{"compound": "Ti2W3C2N3", "space_group": "P3m1", "system": "neutral W vacancy (site 2 of 3), 40-atom cell", "method": "BLYP", "density of states within about 0.4 eV of the Fermi level [states/eV per atom]": 0.409, "largest spin moment on one atom [μB]": 0.003}
{"compound": "Al2YLa", "space_group": "P4/mmm", "method": "HISS", "density of states within about 0.4 eV of the Fermi level [states/eV per atom]": 0.336}